compound, symmetry, case, method, "near-Fermi-level density of states (DOS, window half-width ≈ 0.4 eV) [states/eV per atom]"
Y3Ir2In4, #174, "Au_Ir defect (next to 3 In and 6 Y), x_Au = 16.7%", HISS, 0.422